Calculated properties

zircon-type lutetium orthovanadate, biaxial ε∥ = +1.6%, (001) plane / SevenNet-0+D3(BJ) (machine-learned potential) / lowest zone-centre optic mode frequency (negative when imaginary): 88.48 cm^-1
AgTeF6 [Fm-3m], +2.4% biaxial strain in the (111) plane / hybrid DFT (HSE06) / lowest zone-centre optic mode frequency (negative when imaginary): 36.52 cm^-1
D019 Fe3Sn [P63/mmc] / HSE12s (remark: doubtful: the cells may be in different spin or electronic states, so their differences needn't come from the stated change) / lowest zone-centre optic mode frequency (negative when imaginary): 50.54 cm^-1
GeSiC [P3m1], -2% uniaxial strain parallel to [0001] / MACE-MPA-0 (machine-learned potential) / lowest zone-centre optic mode frequency (negative when imaginary): 87.56 cm^-1
indium(III) antimonide (InSb) [P4/nmm], at the lattice parameters of InBi / HSE06+D3(BJ) / lowest zone-centre optic mode frequency (negative when imaginary): 45.09 cm^-1
InGaAl4N6 [Cm] / DFT (PBEsol) / lowest zone-centre optic mode frequency (negative when imaginary): 111.0 cm^-1 / direction-averaged optical dielectric constant: 5.256 / long-wavelength index of refraction (isotropic average): 2.293
CaScCu2Pb2 [P-3m1], biaxial ε∥ = +0.5%, (0001) plane / SevenNet-0 (machine-learned potential) / lowest zone-centre optic mode frequency (negative when imaginary): 48.65 cm^-1
W2Mo2Si7Ge [I4mm], 1.5 GPa / DFT (r2SCAN) / lowest zone-centre optic mode frequency (negative when imaginary): 156.6 cm^-1
D03 triiron silicide, -2.4% uniaxial strain parallel to [001] / DFT (r2SCAN) / lowest zone-centre optic mode frequency (negative when imaginary): 235.5 cm^-1
cesium lead tribromide (CsPbBr3) [R-3c], biaxial ε∥ = +1.5%, (0001) plane / MACE-MPA-0+D3(BJ) (machine-learned potential) / lowest zone-centre optic mode frequency (negative when imaginary): 12.75 cm^-1
SrAuSb [P-6m2] / MACE-MPA-0 (machine-learned potential) / lowest zone-centre optic mode frequency (negative when imaginary): 27.61 cm^-1
Ba2Mn3As2O2 [I-4m2] / MACE-MPA-0 (machine-learned potential) / lowest zone-centre optic mode frequency (negative when imaginary): 71.81 cm^-1
MgRh2NiC [P4/mmm], -2.4% biaxial strain in the (110) plane, other dimensions held / MACE-MPA-0 (machine-learned potential) / lowest zone-centre optic mode frequency (negative when imaginary): 80.34 cm^-1
InGa2BSb3P [Cm], +2% biaxial strain in the (010) plane / DFT (r2SCAN) / lowest zone-centre optic mode frequency (negative when imaginary): 40.61 cm^-1
Nb3Ni [Pm-3n] / HISS / lowest zone-centre optic mode frequency (negative when imaginary): 95.92 cm^-1
SnSi3 [Imm2], uniaxial strain ∥ [001]: +1.6%, transverse dimensions constant / DFT (r2SCAN) / lowest zone-centre optic mode frequency (negative when imaginary): 51.49 cm^-1
Zn5S2SeTe2 [R3m], +1% uniaxial strain parallel to [1-100] / DFT (PBEsol) / lowest zone-centre optic mode frequency (negative when imaginary): 32.81 cm^-1
CuAu-ordered CuAlSe2 [P-4m2], -1.6% uniaxial strain along [110] / HSE06+D3 (remark: doubtful: the cell may not be fully relaxed) / lowest zone-centre optic mode frequency (negative when imaginary): 65.07 cm^-1
PdMn7 [Fm-3m] / HISS (remark: doubtful) / lowest zone-centre optic mode frequency (negative when imaginary): 34.06 cm^-1
CaHfN2 [I41/amd] / DFT (r2SCAN) / lowest zone-centre optic mode frequency (negative when imaginary): -206.2 cm^-1
SnSiC [P-3m1], +3% uniaxial strain along [1-100] / DFT (PBEsol) / lowest zone-centre optic mode frequency (negative when imaginary): 71.89 cm^-1
VFe4AlSi2 [R-3m], biaxial ε∥ = -2.25%, (10-10) plane / HISS / lowest zone-centre optic mode frequency (negative when imaginary): 245.1 cm^-1
TaVRu2 [P4/mmm], at the lattice parameters of ZrVRu2 / hybrid DFT (HSE06) / lowest zone-centre optic mode frequency (negative when imaginary): 121.3 cm^-1
Pb3MgSe4 [R-3m] / DFT (PBEsol) / lowest zone-centre optic mode frequency (negative when imaginary): 40.65 cm^-1 / direction-averaged lattice contribution to the thermal conductivity at 300 K: 1.052 W m⁻¹ K⁻¹ / average lattice thermal conductivity of the isotopically pure crystal at 300 K: 1.054 W m⁻¹ K⁻¹